Calculated properties

Compound; Space group; System; Method; Formation energy [eV atom⁻¹]
MnAl2BO6; Pnma; -; HSE06; -2.7
Mg2Ga2O5; Imma; spin-restricted; r2SCAN; -2.5
Sr8Mo6O21; P1; -; r2SCAN; -2.6
Ti3Te7; P-3; -; r2SCAN+rVV10; -0.7
Ta2NiO4Se2; C2/c; -; r2SCAN; -2.1
Sc3WO6; Ibca; -; r2SCAN+U; -3.3
YMgCuAs2; P3m1; -; r2SCAN+rVV10; -1.0
Fe2WO6; Aea2; -; r2SCAN+U; -1.8